Calculated properties

LDA gives germanium-alloyed rutile TiO2 containing 1 Ge in place of Ti per 8 formula units ((001) film at 0% biaxial strain, space group C2/m, the ideal rutile cell's axes a ≤ b) (remark: the same calculation in r2SCAN+rVV10 missed its lab check; r2SCAN+rVV10 missed a lab check of how strain shifts anatase's soft mode; undoped rutile TiO2 comes out much too soft) an ω_soft (E ∥ a) of 82 cm-1, an ω_soft (E ∥ b) of 82 cm-1, a wavenumber of the soft transverse optical phonon polarised along c of 110 cm-1, a relative weight of the soft mode in the phonon part of the permittivity (E ∥ a) of 0.18, a relative contribution of the soft mode to the lattice dielectric constant along b of 0.18 and a c-axis soft-mode contribution normalized to the c-axis ionic dielectric constant of 0.40. r2SCAN+rVV10 predicts that Sn-alloyed SrTiO3 perovskite with 3 Sn on the Ti sublattice per 8 formula units (one quasi-random cell, stress-free, space group P1, pseudocubic axes a ≤ b ≤ c) (remark: this method missed its lab check; functionals disagree on how polar it is; the cell is polar, so this may be a frozen ferroelectric's response; omits the quantum motion that keeps real SrTiO3 non-polar) has an ω_soft (E ∥ a) of 94 cm-1, an ω_soft (E ∥ b) of 91 cm-1, a wavenumber of the soft transverse optical phonon polarised along c of 141 cm-1, a relative weight of the soft mode in the phonon part of the permittivity (E ∥ a) of 0.11, a relative contribution of the soft mode to the lattice dielectric constant along b of 0.45 and a c-axis soft-mode contribution normalized to the c-axis ionic dielectric constant of 0.18. r2SCAN+rVV10 predicts that perovskite-type BaTiO3 co-doped on the O sublattice with 1 N and 1 F per 8 formula units (lowest arrangement found, stress-free, space group Cm, pseudocubic axes a ≤ b ≤ c) (remark: this method missed its lab check; the cell is polar, so this may be a frozen ferroelectric's response) has an ω_soft (E ∥ a) of 100 cm-1, an ω_soft (E ∥ b) of 100 cm-1, a wavenumber of the soft transverse optical phonon polarised along c of 162 cm-1, a relative weight of the soft mode in the phonon part of the permittivity (E ∥ a) of 0.11, a relative contribution of the soft mode to the lattice dielectric constant along b of 0.11 and a c-axis soft-mode contribution normalized to the c-axis ionic dielectric constant of 0.15. LDA predicts that rutile TiO2 with 4 Ti replaced by Al and 4 by Sb in a supercell of 8 formula units (lowest arrangement found, stress-free, space group P-421m, the ideal rutile cell's axes a ≤ b) (remark: the same calculation in r2SCAN+rVV10 missed its lab check; undoped rutile TiO2 comes out much too soft) has an ω_soft (E ∥ a) of 203 cm-1, an ω_soft (E ∥ b) of 203 cm-1, a wavenumber of the soft transverse optical phonon polarised along c of 523 cm-1, a relative weight of the soft mode in the phonon part of the permittivity (E ∥ a) of 0.11, a relative contribution of the soft mode to the lattice dielectric constant along b of 0.11 and a c-axis soft-mode contribution normalized to the c-axis ionic dielectric constant of 0.88.